Crystal, Symmetry, Method, Result
Yb, Fm-3m, r2SCAN, mean atoms-in-molecules (AIM) charge on Yb 0.00 e
intermetallic Au2NbAl, P4/mmm, r2SCAN, occupation n_5d per Au atom 9.6; centroid of the occupied Au 5d PDOS (E_F = 0) -5.56 eV; occupation n_4d per Nb atom 4.3; centroid of the occupied Nb 4d PDOS (E_F = 0) -2.07 eV; occupation n_3p per Al atom 2.5; centroid of the occupied Al 3p PDOS (E_F = 0) -4.84 eV
intermetallic Mg6Rh2Ir, P-3m1, r2SCAN, density of states at the Fermi energy 0.32 per eV per atom
YCoC, P42/mmc, r2SCAN, bulk modulus 136 GPa